{"compound": "hexagonal Na3Sr3Sb2Bi", "space_group": "P-62m", "system": "(10-10) slab, 7.1 Å thick film", "method": "PET-OMat-S (machine-learned potential)", "E_surf [J/m^2]": 0.54}
{"compound": "MnAu2Ag6", "space_group": "C2/m", "system": "(001) surface, 12.1 Å film", "method": "HSE06", "remark": "doubtful: it includes the strain energy of another functional's geometry", "E_surf [J/m^2]": 0.84}
{"compound": "rhombohedral Sn2Pb2MgS5", "space_group": "R3m", "system": "(11-20) slab, 8.0 Å thick film", "method": "mBEEF", "remark": "doubtful: it includes the strain energy of another functional's geometry", "E_surf [J/m^2]": 0.06}
{"compound": "monoclinic Hf2Se3", "space_group": "C2/c", "system": "(010) slab, 22.3 Å thick film", "method": "r2SCAN", "E_surf [J/m^2]": 0.64}
{"compound": "trigonal Sn2Cu3Ni6Sb", "space_group": "P-3m1", "system": "(10-10) slab, 3.6 Å thick film", "method": "PBEsol", "E_surf [J/m^2]": 1.70}
{"compound": "hexagonal AlPdGd", "system": "(10-10) slab, 12.4 Å thick film", "method": "PBEsol", "E_surf [J/m^2]": 1.46}
{"compound": "tetragonal InCu3", "space_group": "I4/mmm", "system": "(100) slab, 3.8 Å thick film", "method": "BEEF-vdW", "remark": "doubtful: it includes the strain energy of another functional's geometry", "E_surf [J/m^2]": 0.95}
{"compound": "rhombohedral RhKF6", "space_group": "R-3m", "system": "(11-20) slab, 3.8 Å thick film", "method": "BLYP", "remark": "doubtful: it includes the strain energy of another functional's geometry", "E_surf [J/m^2]": 0.10}
{"compound": "tetragonal ZnAg4Sc5", "space_group": "P4/mmm", "system": "(101) slab, 9.9 Å thick film", "method": "MACE-MPA-0 (machine-learned potential)", "E_surf [J/m^2]": 1.34}
{"compound": "orthorhombic Ga3NP2", "space_group": "Imm2", "system": "(010) slab, 10.9 Å thick film", "method": "PET-OMAD-S (machine-learned potential)", "E_surf [J/m^2]": 0.87}
{"compound": "rhombohedral InZnAsTe", "space_group": "R3m", "system": "(11-20) slab, 8.6 Å thick film", "method": "PBEsol", "E_surf [J/m^2]": 0.44}
{"compound": "Cs4TeHI", "space_group": "I4mm", "system": "(100) surface, 5.6 Å film", "method": "WC", "remark": "doubtful: it includes the strain energy of another functional's geometry", "E_surf [J/m^2]": 0.15}
{"compound": "orthorhombic Al2Fe3", "space_group": "Fdd2", "system": "(010) slab, 6.1 Å thick film", "method": "PBEsol", "remark": "doubtful: the cells may differ in a second way, such as a distortion that only some of them made, so their differences needn't come from the stated change", "E_surf [J/m^2]": 2.29}
{"compound": "trigonal Mo2W4Ta3", "space_group": "P-3m1", "system": "(10-10) slab, 7.8 Å thick film", "method": "WC", "remark": "doubtful: it includes the strain energy of another functional's geometry", "E_surf [J/m^2]": 3.48}
{"compound": "tetragonal Ni2FeMn3", "space_group": "P4/mmm", "system": "(110) slab, 8.1 Å thick film", "method": "r2SCAN", "remark": "doubtful", "E_surf [J/m^2]": 2.02}
{"compound": "monoclinic InPt5", "space_group": "C2/m", "system": "(100) slab, 9.2 Å thick film", "method": "r2SCAN+SOC", "remark": "doubtful: it includes the strain energy of another functional's geometry", "E_surf [J/m^2]": 1.43}